magnesia (space group Fm3̄m), interstitial hydrogen atom (Hᵢ), +1 charge state, excluding phonon scattering by free carriers by r2SCAN + T-matrix and Boltzmann transport (remark: this method missed its lab check on dopants that give free carriers; the defect's scattering is probably a little low) → threshold defect concentration (lowering the lattice thermal conductivity at 300 K by 10%) 3.8e+19 cm⁻³, threshold defect concentration (lowering the lattice thermal conductivity at 300 K by 50%) 5.6e+20 cm⁻³
corundum (aluminum oxide), copper-for-aluminum substitution (Cu_Al), charge state 0, 2 unpaired spins, isotropic average by PBEsol (partly with r2SCAN force constants) + T-matrix and Boltzmann transport (remark: the same calculation in r2SCAN missed its lab check; leaves out scattering by the defect's spin or reorientation) → threshold defect concentration (lowering the lattice thermal conductivity at 300 K by 10%) 7.4e+19 cm⁻³
rutile stannic oxide (space group P4₂/mnm), niobium-for-tin substitution (Nb_Sn), charge state +1, free-carrier scattering neglected, directionally averaged by r2SCAN + T-matrix and Boltzmann transport (remark: this method missed its lab check on dopants that give free carriers; the defect's scattering is probably a little low; the change in the bonds probably reaches beyond the atoms calculated) → threshold defect concentration (lowering the lattice thermal conductivity at 300 K by 10%) 7.1e+19 cm⁻³
wurtzite gallium(III) nitride, molybdenum-for-gallium substitution (Mo_Ga), q = +1, 2 unpaired e⁻, directional avg., excl. free-carrier scattering by r2SCAN + T-matrix and Boltzmann transport (remark: this method missed its lab check on dopants that give free carriers; the defect's scattering is probably a little low; leaves out scattering by the defect's spin or reorientation) → threshold defect concentration (lowering the lattice thermal conductivity at 300 K by 10%) 1.1e+19 cm⁻³, threshold defect concentration (lowering the lattice thermal conductivity at 300 K by 50%) 1.7e+20 cm⁻³